DFT-LDA predicts that Mg2Cd2Se3Te (P3m1) has a V/N of 28.4 Å³ per atom.
DFT (r2SCAN) gives As1 B1 Ca1 (C2/m, no. 12) (ε_biax = -3.6% in the (001) plane) a V/N of 20.9 Å³ per atom.
MACE-MPA-0 (machine-learned potential) predicts that Cd1 Mn2 Te4 Zn1 (Cm, no. 8) (ε_biax = +2% in the (001) plane) has a V/N of 33.7 Å³ per atom.
PET-MAD-S 1.6 (machine-learned potential) gives Co4 Ge1 Si3 (R3, no. 146) (P = 7.5 GPa) a V/N of 10.5 Å³ per atom.